Calculated properties

- linnaeite (Co3S4): PBE+D3 (remark: D3 may have made this false) magnetic moment per atom 0.00 μ_B/atom